First-principles data

crystal & symmetry & case & theory & remark & result \\
\hline
bare (111)-oriented iridium surface & - & N atom (in C2H6NSi; bonded to 2 C and Si) of reacted SiH3(NMe2) (split into C2H6NSi (on Ir) and 3 × H (on Ir)), coverage 0.98 × 10¹⁴ cm⁻² & PBEsol ΔSCF on r²SCAN+rVV10 geometries & not checked against measurements; other products may be lower & core-level N 1s binding-energy shift (relative to N bonded to 2 C and Si in gaseous SiH3(NMe2), after adding the adsorbate-free surface's work function) -0.13 eV \\
gaseous Si(NSi2H6) & - & name: (disilylamido)silicon & B2GP-PLYP-D3(BJ)//ωB97X-D3(BJ) & not checked against measurements & ionisation energy (vertical) 6.64 eV; adiabatic ionization energy 6.25 eV; EA (vertical) 0.49 eV; adiabatic electron affinity (AEA) 0.81 eV; anion VDE 1.08 eV \\
the gas-phase dissociative electron attachment e⁻ + Co(MeCp) → Co + MeCp⁻ & - & - & r²SCAN-D4//ωB97X-D3(BJ) & not checked against measurements & thermochemical threshold at 0 K 1.21 eV \\
SiH$_2$Cl$_2$ adsorbed on Ru(0001)-(2×2)-O with 0.25 ML O in hcp hollows & - & coverage 0.99 per nm², reacted: split into SiHCl (on O and Ru), H (on Ru) and Cl (on Ru), 1 Si-H and 1 Si-Cl bonds opened & vdW-DF2 & not checked against measurements; other products may be lower & reactive chemisorption energy, gas-phase reference (negative = exothermic) -1.17 eV \\
magnesium aluminum oxide spinel & Fd$\bar{3}$m, cubic & carbon incorporated on the aluminum sublattice (C$_\text{Al}$) & r²SCAN & - & number of unpaired electrons in the +1 charge state 0.0; number of unpaired electrons in the 0 charge state 1; number of unpaired electrons in the -1 charge state 0.0; m$_{loc}$(C), q = 0, PAW-sphere projection 0.49 Bohr magnetons \\
slab model of the tetragonal HfO$_2$ (001) surface (P42/nmc, free-standing, 6 cation layers) & - & indexed in a 3.6 × 3.6 × 5.2 Å basis, double-sided H$_2$O adsorption, 1 per side per 25 Å² cell & one-shot HSE06 on r²SCAN+rVV10 orbitals and geometries & the same calculation in r2SCAN+rVV10 missed its lab check; the film left that phase as it relaxed, and what it became depends on the search & adsorption energy per H$_2$O relative to the bare film (negative if favorable) -1.950 eV \\
the reactant complex of the gas-phase protolysis Pt(acac)2 + HCl → Pt(acac)Cl + Hacac & - & singlet; Hacac: acetylacetone (enol), acac: acetylacetonate & ωB97X-D3(BJ) & - & platinum–oxygen distance for the bond that the reaction cleaves 1.99 Å; Pt-O Mayer bond order (bond broken by the reaction) 1.16; hydrogen–chlorine distance for the bond that the reaction cleaves 1.30 Å; H-Cl Mayer bond order (bond broken by the reaction) 0.93; Pt-Cl internuclear distance for the bond formed in going from reactants to products 4.52 Å; Mayer bond order of the Pt–Cl bond formed in the reaction 0.00 \\
(110) NiF$_2$ surface & - & reaction Ni(acac)* + F* + Hacac(g) → Ni(acac)2* + HF(g) at a top Ni atom (originally bonded to 5 F), cell area 1.20 nm² & rev-vdW-DF2//r²SCAN+rVV10 & not checked against measurements; crowded by its periodic images & ΔE of ligand uptake 0.38 eV \\
AlH(CH$_3$)$_2$F(a) → Al(CH$_3$)$_2$F(a) + H(a) on Al-terminated RuAl(100) predosed to a coverage of 13.0 F atoms/nm² & - & A = 1.07 nm² & rev-vdW-DF2 & this method missed its lab check on clean surfaces' barriers; the surface itself rearranges; the layer rearranges into a higher form than its reference, and a lower one may exist; no saddle, and the path may rise further & proposed-path barrier height above the adsorbed initial state 0.64 eV \\
Si0.5Ge0.5(100)-(2×1), with one H on each dimer atom & - & etch step (*Ge)(*GeH)(*Si)SiF + HF(g) → (*GeH)(*Si)SiF2 + *GeH (HF breaking the Si-Ge back bond), at the Si that starts bonded to F at 1.61, Si at 2.36, Ge at 2.39 and Ge at 2.46 Å, whose 2.39 Å bond breaks, 1.22 nm² cell & HSE06-D3(BJ)//r²SCAN+rVV10 with a ωB97M-V cluster correction & r2SCAN+rVV10 missed its lab check on barriers; one random arrangement of the alloy & activation energy from the adsorbed state 1.65 eV; energy of the transition state with respect to the infinitely separated reactants 1.31 eV; back-reaction barrier 1.99 eV \\
Cu (111), bare & - & reaction Ru(EtCp)2 → C14H17Ru* + H* (by C-H scission; Ru(EtCp)2 = bis(ethylcyclopentadienyl)ruthenium) at a full inhibitor layer of methanesulfonic acid (bound by MeSO3H → CH3SO3* + ½ H2; 5.4 per nm²), less one molecule per cell,, 1.48 nm² supercell, gas pressure 10 Pa & transition-state theory on optB88-vdW//r²SCAN+rVV10 & not checked against measurements; assumes that the H is carried off; the inhibitors move aside, over an unknown barrier; the reference layer relaxed to a lower form; with estimated vibrations & log10 of the net turnover frequency in s⁻¹ at 150 °C, neglecting competing reactions -9.9; log10 of the net turnover frequency in s⁻¹ at 250 °C, neglecting competing reactions -8.1; log10 of the net turnover frequency in s⁻¹ at 350 °C, neglecting competing reactions -6.9 \\
gas-phase ion-pair formation e⁻ + GeMe2Br → GeMe2⁺ + Br⁻ + e⁻ & - & - & CCSD(T)//ωB97X-D3(BJ) & not checked against measurements & thermochemical threshold at 0 K 7.20 eV \\
amorphous In-Ga-Zn oxide (In:Ga:Zn = 1:3:2) & - & O atom (bonded to 3 In and 1 Ga at 1.86 to 2.26 Å), defect-free, quenched sample 1 & LAK on r²SCAN geometries & such values missed their lab check; a learned potential made the glass & NQCC C_Q for ¹⁷O -2.78 MHz \\
gas-phase ion-pair formation e⁻ + Ge(hmds) → Ge⁻ + hmds⁺ (rearranged) + e⁻ & - & hmds: bis(trimethylsilyl)amido & ωB97M-V//ωB97X-D3(BJ) & not checked against measurements & thermochemical threshold at 0 K 8.14 eV \\
O in place of one Ta atom 4.6 Å below the Ta(110) surface & - & O relaxes off the site & r²SCAN+rVV10 on rescaled rev-vdW-DF2 geometries & the same calculation in rev-vdW-DF2 missed its lab check on pure metals & reaction energy for substituting O for Ta, consuming H$_2$O(g) and releasing H$_2$(g) and Ta(s) 0.35 eV \\
(100) surface of β-ZrF$_4$ with one ZrF$_4$ unit added & - & reaction Zr(hfac)3* + F* → ZrF(hfac)3(g) at the added Zr atom (originally bonded to 6 F), cell area 1.54 nm² & r²SCAN+rVV10 & not checked against measurements; crowded by its periodic images & E$_{des}$(etch product) 2.80 eV \\
tetragonal germania & - & hafnium incorporated on the germanium sublattice (Hf$_\text{Ge}$), neutral charge state, defect density 1×10²⁰ cm⁻³ & PBEsol (partly with r²SCAN force constants) + T-matrix and Boltzmann transport & the same calculation in r2SCAN missed its lab check & mean phonon-defect scattering rate at 1.5 THz (mass perturbation only) 0.52 ns⁻¹; mean phonon-defect scattering rate at 2 THz (mass perturbation only) 2.1 ns⁻¹; mean phonon-defect scattering rate at 3 THz (mass perturbation only) 31 ns⁻¹; mean phonon-defect scattering rate at 4 THz (mass perturbation only) 120 ns⁻¹; mean phonon-defect scattering rate at 6 THz (mass perturbation only) 42 ns⁻¹; mean phonon-defect scattering rate at 8 THz (mass perturbation only) 27 ns⁻¹ \\
SiClF$_2$ adsorbed on the (10$\bar{1}$2) facet of TaSi$_2$ with Si as the terminating layer & - & - & RPBE//rev-vdW-DF2 & the same calculation in rev-vdW-DF2 missed its lab check & formation energy referenced to gas-phase HF, SiH$_4$, HCl and H$_2$ -3.11 eV \\
reactant complex (RC) for Al(CH$_3$)$_3$ + Si(NH$_2$)$_4$ → Al(CH$_3$)$_2$(NH$_2$) + Si(CH$_3$)(NH$_2$)$_3$ in the gas phase & - & singlet; second reactant: a molecular model of an amino group; surface modeled: silicon nitride & ωB97X-D3(BJ) & - & aluminum–carbon distance for the bond that the reaction cleaves 1.98 Å; Al-C Mayer bond order (bond broken by the reaction) 1.02; silicon–nitrogen distance for the bond that the reaction cleaves 1.79 Å; Si-N Mayer bond order (bond broken by the reaction) 0.94; Al-N internuclear distance for the bond formed in going from reactants to products 2.07 Å; Mayer bond order of the Al–N bond formed in the reaction 0.51 \\
a-InGaZnO$_4$ model prepared by cooling at 270 K/ps & - & O atom (bonded to 2 In and 1 Ga; to 3 In and 1 Ga without the defect; 3.57 Å from the defect) at an O vacancy (charge 0; the missing O was bonded to 1 In, 1 Ga and 1 Zn; nearest metals Zn at 1.3 Å, Ga at 2.0 Å, In at 2.4 Å, Ga at 3.2 Å and Ga at 3.5 Å) & r²SCAN & such values missed their lab check; a learned potential made the glass & NQCC C_Q for ¹⁷O 4.71 MHz; electric field gradient asymmetry parameter 0.19 \\
OSiO(a) → SiO(a) + O(a) on the Si-terminated (112) face of the tetragonal polymorph of MoSi$_2$ & - & - & harmonic transition-state theory on r²SCAN+rVV10//rev-vdW-DF2 & the same calculation in rev-vdW-DF2 missed its lab check on barriers; the surface itself rearranges & log10(k$_1$/s⁻¹), forward step, T = 200 °C -0.5; log10(k$_1$/s⁻¹), forward step, T = 300 °C 1.9; log10(k$_1$/s⁻¹), forward step, T = 400 °C 3.5; 300 °C reverse rate constant per site at unit coverages, log10(k/s⁻¹) 8.5 \\
amorphous InGaZnO_x (In/Ga/Zn molar ratio 1/1/4) & - & O atom (bonded to 1 In and 3 Zn; 2.98 Å from the defect) at an O vacancy (charge +2; the missing O was bonded to 4 Zn; nearest metals Zn at 2.0 Å, Zn at 2.1 Å, Zn at 2.2 Å, Zn at 2.8 Å and Zn at 3.3 Å) & HSE06 on r²SCAN geometries & such values missed their lab check; a learned potential made the glass & NQCC C_Q for ¹⁷O 2.83 MHz \\
aluminum-doped HfO$_2$, antipolar orthorhombic phase (Pbca), 6.25% of cation sites doped, 1.56% of oxygen sites vacant as compensation & - & epitaxial constraint: polar phase (111), biaxial strain -2%, orientation of lowest energy for this phase, 1 SQS, Hf$_{30}$Al$_2$O$_{63}$ & PBEsol & not checked against measurements & shortest axis of the pseudocubic unit cell 4.950 Å; intermediate edge length of the pseudocubic cell 4.980 Å; longest pseudocubic lattice parameter 5.156 Å \\
Rh(CH2CHCH2)2(CH2CHCH) adsorbed on Al/Rh-terminated RhAl(110) & - & - & rev-vdW-DF2 & this method missed its lab check & ΔE$_f$ (vs. Rh(s), CH$_4$(g), H$_2$(g)) 8.47 eV \\